Computed values

DFT (r2SCAN) predicts that the (013) surface of Ni2Ru in Immm has a work function of 5.07 eV.
DFT (r2SCAN) gives V4GaGeC2 in P-6m2 a net moment of 0.00 μB/atom.
r²SCAN+rVV10 gives orthorhombic NaPb4S5 (011) in No. 71 a work function of 4.99 eV.
hybrid DFT (HSE06) predicts that triclinic Cr8O21 in No. 1 has a computed least direct gap of 2.62 eV.
phonons at Γ and the response to a field (r²SCAN) gives Ca2BiF in Cmcm (temperature: 900, bands: hse06, carriers: electrons, doping: 19) a static permittivity, as AMSET was given it of 17.8 and a polar phonon's effective energy of 27 meV.
r²SCAN's bands fitted to HSE06's (with spin-orbit coupling) gives orthorhombic Sn2SeS in No. 31 (temperature: 600, bands: hse06, carriers: holes, doping: 19) a band gap of the bands used, in HSE06 with spin-orbit coupling of 1.01 eV.
DFT (r2SCAN) gives cubic Sc4Ru7Ge6 in No. 229 an energy of formation of -0.65 eV/atom.
DFT (r2SCAN) predicts that tetragonal Sc4TiN5 in No. 139 has a volume of 10.9 Å³/atom.
DFT (r2SCAN) gives U2Ni3Si6 in Cmmm an energy of formation of -0.59 eV/atom.
DFT (PBEsol) predicts that ThCr2Si2-type SmNi2As2 has a phonon-limited resistivity at 300 K of 28.1 μΩ cm.
the Bethe-Salpeter equation (on r²SCAN's bands, from G0W0's gap) predicts that tetragonal Hf3TiO8 in No. 121 has a computed photon energy of the first bright exciton (counted from G0W0's gap) of 4.92 eV.
r²SCAN+rVV10 gives monoclinic ZrS3 in No. 11 a bulk modulus of 43 GPa.
r²SCAN's bands fitted to HSE06's (without spin-orbit coupling) predicts that Cu2Ga2TeSe3 in C2 (temperature: 900, bands: hse06, carriers: holes, doping: 19) has a band gap of the bands used, in HSE06 of 1.30 eV.
DFT (r2SCAN) predicts that orthorhombic TaGa2 in No. 63 has a width of the hyperbolic range of photon energy of 0.00 eV, a chroma C* of 2, a lightness L* of 74, a redness a* of 1, a yellowness b* of -2 and a least plasma energy over polarisations of 3.70 eV.
DFT (r2SCAN) predicts that orthorhombic CuGa3P2Se2 (112) in No. 42 has a surface energy of 0.68 J/m2.
DFT (r2SCAN) gives MgSbF5 in P21/c a lattice thermal conductivity in its best direction at 300 K by the Boltzmann equation in r2SCAN of 2.24 W/(m K).
DFT (r2SCAN) gives hexagonal Ti10Si3As3 in No. 189 a density of 5.26 g/cm³, an energy above competing phases of 15 meV/atom, a cohesive energy of 5.23 eV/atom and a states at Fermi level of 0.67 per eV per atom.
r²SCAN+U predicts that tetragonal Ba2YCu3O6 in No. 123 has a density of 6.12 g/cm³ and an energy above competing phases of -10 meV/atom. As measured, it has a density of 6.19 g/cm³ (tetragonal oxygen-defect perovskite, single crystal, X-ray density from cell, single-crystal X-ray diffraction).
DFT (r2SCAN) predicts that tetragonal Sc10Tl4O3 in No. 139 has a bulk modulus of 95 GPa.
DFT (r2SCAN) gives monoclinic Rb2BaO2 in No. 14 a density of 4.37 g/cm³, an energy above competing phases of 21 meV/atom and a cohesive energy of 3.56 eV/atom.
hybrid DFT (HSE06) predicts that monoclinic YS2 in No. 14 (temperature: 300) has a lattice thermal conductivity along c at 300 K by the Boltzmann equation in HSE06 of 2.77 W/(m K).
DFT (r2SCAN) gives the (111) surface of CoAl2 in Fd-3m (no spin) a work function of 3.73 eV.
DFT (r2SCAN) gives cubic Co2TiSi in No. 225 a volume of 11.6 Å³/atom.
DFT (r2SCAN) predicts that wurtzite BP in No. 186 has a shear modulus of 174 GPa and a Young's modulus of 389 GPa. In the lab, BP (F-43m) shows a shear modulus of 136 GPa and a Young's modulus of 324 GPa.
r²SCAN+rVV10 gives monoclinic Sb3Te2Se2 in No. 12 a computed band gap of 0.00 eV.
Boltzmann equation in r²SCAN+rVV10 predicts that tetragonal CuHg2GaSe4 in No. 82 (temperature: 300) has a mean width of the phonons, as a share of their frequency, at 300 K by the Boltzmann equation in r2SCAN of 5.20 % and a share of the lattice thermal conductivity that is tunnelling between modes at 300 K by the Boltzmann equation in r2SCAN of 12.00 %.
hybrid DFT (HSE06) predicts that tetragonal AgIn2AsS2 in No. 119 has an energy of formation of -0.46 eV/atom.
r²SCANh gives NaAgGa2O4 in P-3m1 an energy of formation of -1.75 eV/atom.
DFT (r2SCAN) predicts that TaMo2B2 in P4/mbm has an energy of formation of -0.50 eV/atom.
DFT (r2SCAN) gives the (20-25) surface of Pb4Hf3TeO13 in R3m a surface energy of 1.03 J/m2.
a thermal average over PBEsol's bands (fitted to HSE06's) gives layered α-LiAlO2 an electrons' conductivity mass on HSE06's bands of 0.521 mₑ.
hybrid DFT (HSE06) predicts that orthorhombic AgMg2AlS4 in No. 31 has an energy of formation of -1.25 eV/atom.